crystal & symmetry & system & method & remark & result \\
\hline
single-silanol α-cristobalite SiO2(101) (4.9 nm⁻²) dosed with 4.9 nm⁻² HCl & - & one impact of a neutral 50 eV Ar atom, normal incidence, aimed 0.1 Å from the highest Si atom, on a line passing 1.42 Å from Cl 2.3 Å above the top and 0.07 Å from H 0.8 Å above the top, slab at 0 K & r2SCAN molecular dynamics & one trajectory, not a mean & E_kin of the remaining atoms at the final time step (502 fs) 7.65 eV; ΔE_pot(t_end = 502 fs) 9.47 eV; energy dissipated by the damping representing the surrounding solid by the end of the 502 fs run 27.81 eV \\
BaF2(111) & - & reaction Ba* + 2 F* + H(Me2amd)(g) → Ba vacancy + BaF(Me2amd)(g) + HF(g) (Me2amd = N,N'-dimethylacetamidinate) at a top Ba atom (originally bonded to 7 F), simulation cell with a 1.48 nm² cross-section parallel to the surface & r2SCAN+rVV10 & this method missed its lab check on which materials etch & net reaction energy per atom removed 6.63 eV \\
monoclinic ZrO2 & P21/c & Ge on Zr's site next to a vacancy of O, charge +1, spin 1/2, on the O site with 3 Zr at a mean 2.09 Å, about C1 symmetry, nucleus: O with 3 Zr at 2.04 to 2.21 Å, 2.81 Å from the atom with the most spin & HSE06 & this charge is never the stable one & ¹⁷O Fermi contact term -32.2 MHz; anisotropic part b of the ¹⁷O hyperfine interaction (A∥ = a_iso + 2b) -7.96 MHz; ¹⁷O quadrupolar coupling constant CQ 1.30 MHz; quadrupolar asymmetry parameter ηQ 0.19; Voronoi spin population of the atom 0.066 electrons; Ns↑ − Ns↓ in the atom's PAW sphere 0.004 electrons \\
heavily Si-doped GaAlAs2 (P-4m2) with 6.25% substitution on the Al sublattice (6.8×10²⁰ cm⁻³) & - & chemically ordered alloy, periodic neutral impurities, r2SCAN lattice of the undoped host, spin-orbit coupling neglected & HSE06 on r2SCAN geometries & this method missed its lab check & computed bandgap shift of the undoped host with the same number of added electrons and a uniform compensating background -0.018 eV \\
hydroxylated (0001) slab of wurtzite ZnO (bridging OH: 5.6 nm⁻²) & - & surface O atom (bonded to Zn, and to Cl of the adsorbate; 0.7 Å above the adsorbate-free surface's top heavy atom) beside reacted ClF3 (split into ClF2 (on O and Zn) and F (on Zn)), adsorbed at an areal density of 0.92/nm² & r2SCAN ΔSCF on r2SCAN+rVV10 geometries & its lab check passed, but had no case like this; the slab has an unscreened polarization field; the slab's own field lowers the top's lines by roughly 0.2 eV against the substrate's; other products may be lower; less sure, as electrons probably drifted into a level that the hole pulls down & O 1s core-level binding energy (CLBE, from the surface's pre-adsorption vacuum level, aligned to one measured peak) 536.29 eV; ΔEB(O 1s) relative to the substrate line 3.02 eV \\
zinc-blende ZnS & F-43m & Al on Zn's site next to interstitial H, charge 0, C3v symmetry, local vibrational mode: the 5th highest of 5, in a phonon gap & r2SCAN & - & proportion of the vibrational mode's kinetic energy localised on the aluminum of the defect 0.36; fraction of the mode's kinetic energy on one S atom 2.58 Å from the defect Al atom 0.23; highest single-atom kinetic energy fraction of the mode among 3 S neighbors at 2.31 Å from the defect Al atom 0.04; fraction of the mode's kinetic energy on an S atom 2.31 Å from the defect's Al (2nd largest fraction among 3 such atoms) 0.03; fractional contribution to the mode's kinetic energy from the 3rd largest contributor of 3 sulfur atoms 2.31 Å from the defect's aluminum 0.03; displacement angle θ relative to ⟨111⟩ (defect Al) 2 ° \\
GaN & - & lithium–manganese complex (Li(Ga)–Mn(Ga)), global-minimum configuration found for each charge state & HSE06 & not checked against measurements & (-/2-) thermodynamic transition level above the valence band edge 1.85 eV; pressure coefficient of the (-1/-2) transition level relative to the valence band maximum 17 meV/GPa; d(EC − ET)/dp, -1/-2 level 21 meV/GPa \\
Ru(acac)3* → Ru(acac)2* + acac* step on ruthenium (0001) bearing 5.7 adsorbed NH per nm² & - & 1.59 nm² cell, acac: acetylacetonate & harmonic transition-state theory on RPBE//rev-vdW-DF2 & the barrier may be far too high, as the path may not begin at the reactant's lowest pose; any barrier to entering the layer is left out; DFT didn't follow the whole path; may be too fast, as any rise to the separated fragments isn't counted & common logarithm of the reaction probability per surface collision from the gas phase at 300 °C, layer blocking not included -40.3 \\
bilayer of BiTeI (I-Bi-Te from the bottom) on BiTeI (Te-Bi-I from the bottom) in AbC CbA stacking & - & site order: bottom to top, uppercase = anion & r2SCAN+rVV10 & not checked against measurements & E − E(AbC AcB) 76.18 meV per unit cell; spacing of the atomic planes bounding the van der Waals gap 4.069 Å \\
o-HfO2 & Pca21, #29 & tungsten-on-hafnium substitution (W(Hf)), charge -2, spin 1, about C1 symmetry, nucleus: Hf with 7 O at 2.06 to 2.21 Å, 3.45 Å from the atom with the most spin & HSE06 & this charge is never the stable one; the electron may be partly the host's own & Voronoi spin population of the atom 0.003 electrons; integrated d spin density inside the atomic PAW sphere 0.002 electrons \\
TaN & P-62m & C migration by the interstitial mechanism, at rest C takes a site of N and pushes that atom out, at the highest saddle for diffusion along [001], C next to 1 N, host N displaced off the lattice sites & r2SCAN & rough, from a coarse k-mesh & trace of the relaxation volume tensor 11.1 Å3 \\
C & Fd-3m & Zn on C's site, charge +1, spin 3/2, about Td symmetry, nucleus: C with 4 C at 1.54 to 1.55 Å, 2.54 Å from the atom with the most spin, mean of 12 alike & HSE06 & - & A(¹³C) principal value (smallest in magnitude) 1.08 MHz; ¹³C hyperfine tensor eigenvalue with the second-largest absolute value 2.05 MHz; largest-magnitude principal component of the carbon-13 HFC tensor 2.27 MHz; core contribution to A_iso(¹³C) -0.54 MHz \\
one Se atom on free-standing graphene with a single C vacancy whose 3 rim atoms are replaced by N & - & where it comes down on the surface & rev-vdW-DF2 on r2SCAN+rVV10 geometries & - & total magnetization 1 μ_B \\
Ru at the coincidence interface of Rh(111) with Si-terminated 3C-SiC(111) & - & one solute atom per 0.75 nm², matched at 4:3 surface cells, rotated by 30°, SiC strained by 0.7% and 0.7% & PBEsol & not checked against measurements; an idealized interface, with no sites tried inside the SiC & segregation energy at the preferred site with respect to the substitutional position in bulk Rh (negative = exothermic) 0.00 eV \\
amorphous In-Ga-O with In:Ga = 1:2 & - & Ga atom (bonded to 4 O at 1.79 to 1.91 Å), no defects, quench #8 & r2SCAN with semicore states & such values missed their lab check; a learned potential made the glass; the sign means little, as η is near 1 & gallium-71 quadrupolar coupling C_Q 12.7 MHz \\
an extra Co atom in amorphous AlN & - & charge -1, mean over cells' lowest sites & r2SCAN & a learned potential made the glass & QTAIM charge of Co -0.72 e; total magnetisation 1.3 μ_B \\
fivefold-coordinated site on GaF3(01-12) & - & ligand transfer F* + SOCl2 → Cl* + SOFCl, which hands Cl to a top Ga atom (originally bonded to 5 F), simulation cell with a 2.01 nm² cross-section parallel to the surface & RPBE//r2SCAN+rVV10 & r2SCAN+rVV10 missed its lab check on barriers; a more strongly bound state lies off this path; the barrier may be largely the molecule's release from another site; the ligand ends on another atom & maximum energy climb along the path through desorption, from any state to a later one 0.89 eV \\
CHCHCCHC(a) → CHCHCCH(a) + C(a), NiAl(100), Al termination & - & - & rev-vdW-DF2 & - & transition-state C–C bond length for the bond being broken 2.17 Å; magnitude of the imaginary frequency at the transition state in the rigid-slab approximation 80 cm-1; Bader charge on the adsorbate in the transition state (net) -5.04 e; ΔZPE‡ (forward) -0.07 eV \\
a-Al2O3/a-In3GaZn2O8 stack & - & O atom (bonded to 3 Al at 1.82 to 1.87 Å; 2.0 Å from the defect's centre; 1.3 Å into the amorphous Al2O3 from the interface) at an O vacancy (charge +2; 0.6 Å into the amorphous In3GaZn2O8 from the interface) in a stack & PBEsol ΔSCF on HSE06 geometries & atoms' shifts narrowly missed their lab check; one small model of the interface; includes a wider rearrangement of the stack; atoms move off their sites & O 1s binding energy shift with respect to the same atom without the defect 2.29 eV; contribution of initial-state effects to the oxygen 1s XPS shift compared with the same atom without the defect 2.28 eV; final-state contribution to the O 1s core-level shift relative to the same atom without the defect 0.01 eV \\
sixth intermediate in the aqueous cleavage of the Si-N bond of Si(NH2)3-N(SiH3)2 (a cluster model of silicon nitride) by HF with H3PO4 & - & 3 further explicit waters, etchant at 1 mol/L, its parts already together, associative path; at this point: adduct & ωB97M-V/SMD//B3LYP-D4 & - & bond order (Wiberg) of the Si–N linkage to the departing fragment 0.62; charge of the central Si in Knizia's intrinsic atomic orbital scheme 1.72 e; IAO atomic charge on the departing N atom -1.32 e \\
hydroxyl-covered α-Al2O3(1-102) with terminal OH at 4.1/nm² and bridge-bonded OH at 4.1/nm² & - & gain peak (mostly the umbrella of CH3 bonded to Si) in the infrared difference spectrum (after less before, reacting groups only, field normal to the surface, 20 cm-1 line width) of the step O-H* + SiMe3(NMe2) → O-SiMe3* + HNMe2, cell covering 1.2 square nanometres & r2SCAN+rVV10 & not checked against measurements; the product may have lower forms & height-matched single-line IR intensity gained per simulation cell 18 km/mol \\
HfC & Fm-3m, #225 & Cd(i) migration & r2SCAN & not checked against measurements & migration energy for three-dimensional diffusion 2.63 eV; highest saddle-point energy along the Cd diffusion path relative to bulk Cd 12.12 eV; energy cost of the true interstitial over the most stable form, where it replaces a host atom on its site 1.28 eV; activation energy for migration as a true interstitial, with no stop on a host atom's site 1.35 eV \\
vitreous MgSiO3 & - & reaction Mg-O + NH3 → Mg-NH2 + H-O of one molecule with one Mg-O bond, typical Mg–O bond of 1.96 Å, with 4 O around the attacked Mg and 1 Si plus 3 Mg on the leaving O, at angles of 90°, 95° and 156° to the bond, bare site & r2SCAN+rVV10 & a learned potential made the glass & net Bader charge of the magnesium atom under attack 1.69 e; net Bader charge on the departing O -1.64 e \\
aqueous cleavage of the Si-Si bond of SiHF-Si on an edge of a ten-atom cage cut from silicon and capped with H, as on a (100) face (a cluster model of silicon) by acid hydrolysis with H3O⁺ & - & 3 added explicit waters, c(etchant) = 1 mol/L, along the associative path & r2SCAN-D4/SMD//B3LYP-D4 & this method missed its lab check; the change with temperature is unreliable; probably too high, as the hydronium must stay beside the bond & log10 of the per-bond transition state theory rate in s⁻¹ at 80 °C in 1 M etchant -10.8; log10 of the per-bond transition state theory rate in s⁻¹ at 160 °C in 1 M etchant -8.5 \\